## HfTi2Pt4Sb4 (I-42m), (1 0 1)-oriented surface, a half layer of Sb termination above Pt
DFT-r2SCAN results
Sb surface-atom displacement along the outward normal, referenced to the slab center: -0.18 Å

## BaAu3Ge (P4/nmm), dilute Nb solute
DFT-r2SCAN results
remark: it replaces Au; with a chemical potential of -0.32 eV for the replaced atom
enthalpy of solution from the pure element: 1.07 eV

## Sc2VIr5B2 (P4/mbm), (1 1 0)-oriented surface, a half layer of V termination above ScIr2
DFT-r2SCAN results
on-site magnetic moment μ of the outermost V atoms: 1.99 μB

## TiSnO4 (I41md), O vacancy, site 8b at 0 0.2 0.24
r2SCAN with HSE06 band edges results
remark: further charges may be stable
spectral width of the emission at T = 300 K (h⁺ capture, initial q = 0): 0.69 eV

## Ba2CaF6 (Immm), F vacancy, site 4h at 0 0.28 0.5
r2SCAN with HSE06 band edges results
remark: further charges may be stable
zero-phonon line (ZPL) for hole capture at q = 0: 7.36 eV
Franck–Condon shift for hole capture at charge 0: 1.57 eV
avg. phonon energy (h⁺ capture at q = 0): 33 meV
lower-bound estimate of the Huang–Rhys parameter S for hole trapping in charge state 0: 47.0
crossing-point barrier for nonradiative multiphonon hole capture by the center in charge state 0: 5.33 eV
emission maximum assuming radiative hole capture by a center of charge 0: 5.79 eV

## In6WO12 (R-3), Mg replacing In
DFT-HSE06 results
remark: further charges may be stable
(2+/+) thermodynamic transition level above the valence band edge: 1.20 eV
(2+/+) thermodynamic transition level below the conduction band edge: 2.56 eV
(+/−) thermodynamic transition level above the valence band edge: 1.39 eV
(+/−) thermodynamic transition level below the conduction band edge: 2.37 eV

## V6Si5 (Ibam), (1 1 0)-oriented surface, Si termination above Si and Si
DFT-r2SCAN results
E_surf: 2.40 J m⁻²

## Pt7Zn12 (Pbam), (1 0 0)-oriented surface, a half layer of Zn termination above Zn, Zn, 3 Zn, 2 Pt, 3 Pt, 2 Pt, 3 Zn, Zn, Zn and 2 Zn
DFT-r2SCAN results
electron work function: 4.34 eV

## LaPd0.5Sc0.5O3 (Pnma), random solid solution
DFT-r2SCAN results
average magnitude of the local Pd spin moment (atomic spheres): 0.31 μB

## cadmium silicon phosphide chalcopyrite, interstitial P
DFT-HSE06 results
(2+/+) thermodynamic transition level above the valence band edge: 0.18 eV
(2+/+) thermodynamic transition level below the conduction band edge: 1.83 eV
(+/0) thermodynamic transition level above the valence band edge: 0.92 eV
donor ionization energy (+/0): 1.09 eV
acceptor ionization energy (0/−): 1.42 eV
(0/−) thermodynamic transition level below the conduction band edge: 0.59 eV

## Mg6TiO8 (Fm-3m), interstitial Ti
r2SCAN with HSE06 band edges results
(4+/3+) thermodynamic transition level above the valence band edge: 3.72 eV
(4+/3+) thermodynamic transition level below the conduction band edge: 1.75 eV
(3+/2+) thermodynamic transition level above the valence band edge: 4.03 eV
(3+/2+) thermodynamic transition level below the conduction band edge: 1.44 eV

## SrCa2O3 (P-3m1), (21-32)-oriented surface, SrCa2O3 termination above SrCa2O3, from the bulk band edges
DFT-r2SCAN results
conduction band minimum below the vacuum level: 0.25 eV